Within sX-LDA, the (11-20) surface plane of rhombohedral CsBiSTe in No. 160 (13.0 Å slab) (remark: doubtful: it includes the strain energy of another functional's geometry) is found to have a surface energy of 0.3 J/m^2.
The (110) surface plane of monoclinic Mn2Fe3Co2 in No. 12 (3.8 Å slab) was studied in DFT (PBEsol), where its surface energy equals 2.9 J/m^2.